First-principles data

crystal  symmetry  case  functional  remark  result
hexagonal SiC  #186  indium replacing silicon at the carbon-core 30° Shockley partial basal dislocation, 4H polytype, Burgers vector 1/3⟨1-100⟩, line along ⟨11-20⟩, glide plane (0001), core structure: glide set, with its core atoms paired along the line, one defect per 12.3 Å of line  r2SCAN meta-GGA  -  dNN(In) at the dislocation core, q = -1 2.15 Å; Löwdin Q(In), core site, charge state -1 0.64 e; distance r from the core center, most stable site, charge state -1 1.5 Å; excess Voronoi volume, in the undecorated dislocation core, of the lowest-energy site for defect charge -1 11.6 %
excess In atom in non-crystalline Al3O3N  -  charge +1, mean over cells' lowest sites  r2SCAN meta-GGA  this method missed its lab check; a learned potential made the glass  nearest-neighbor distance of In 2.26 Å
hexagonal ZnO  #186  Zn-site In at an a+c mixed threading dislocation (TMD), Burgers vector 1/3⟨11-23⟩, line along [0001], glide plane (1-100), lowest core structure found, one defect per 10.4 Å of line  r2SCAN meta-GGA  -  dNN(In) at the dislocation core, q = +1 2.09 Å; Löwdin Q(In), core site, charge state +1 0.96 e; distance r from the core center, most stable site, charge state +1 1.0 Å; excess Voronoi volume, in the undecorated dislocation core, of the lowest-energy site for defect charge +1 -8.4 %
an extra In atom in amorphous Si2N2O  -  charge +1, mean over cells' lowest sites  r2SCAN meta-GGA  this method missed its lab check; a learned potential made the glass  nearest-neighbor distance of In 2.49 Å
an extra In atom in amorphous sp²-bonded BN  -  charge +2, mean over cells' lowest sites  r2SCAN meta-GGA  this method missed its lab check; the glass is a bond-switching model; charge or spin leaves the guest in some cells  nearest-neighbor distance of In 2.29 Å
one In interstitial in hydrogenated amorphous silicon carbide, a-SiC:H, at 42% H  -  charge +1, mean over cells' lowest sites  r2SCAN meta-GGA  this method missed its lab check; the glass is a bond-switching model  nearest-neighbor distance of In 2.29 Å
Ru  P63/mmc  In on Ru's site at the prismatic ⟨a⟩ edge dislocation, Burgers vector 1/3⟨11-20⟩, line along [0001], glide plane (1-100), one defect per 8.5 Å of line  DFT (PBEsol)  -  distance between In and its closest neighboring atom at the core 2.68 Å; Löwdin atomic charge of In at the dislocation core -0.67 e; distance r from the core center, most stable site 1.6 Å; Voronoi excess volume of its most favourable core site before segregation 21.2 %
cubic Si  #227  In dopant on the Si lattice site at the Shockley partial with 90° between its line and Burgers vector, Burgers vector 1/6⟨112⟩, line along ⟨110⟩, glide plane (111), core structure: glide set, with the single-period reconstruction, one defect per 15.4 Å of line  r2SCAN meta-GGA  -  dNN(In) at the dislocation core, q = -1 2.54 Å; Löwdin Q(In), core site, charge state -1 -0.06 e; distance r from the core center, most stable site, charge state -1 3.5 Å; excess Voronoi volume, in the undecorated dislocation core, of the lowest-energy site for defect charge -1 6.3 %
excess In atom in non-crystalline SiO2  -  charge +2, mean over cells' lowest sites  r2SCAN meta-GGA  this method missed its lab check; a learned potential made the glass  nearest-neighbor distance of In 2.20 Å
excess In atom in non-crystalline InGaZnO4  -  charge +3, mean over cells' lowest sites  r2SCAN meta-GGA  this method missed its lab check; a learned potential made the glass  nearest-neighbor distance of In 2.05 Å
excess In atom in non-crystalline Si4O5N2  -  charge +3, mean over cells' lowest sites  r2SCAN meta-GGA  this method missed its lab check; a learned potential made the glass  nearest-neighbor distance of In 1.99 Å
extra In atom in FSG dielectric (SiOF) (7% F)  -  charge +3, mean over cells' lowest sites  r2SCAN meta-GGA  this method missed its lab check; the glass is a bond-switching model  nearest-neighbor distance of In 2.15 Å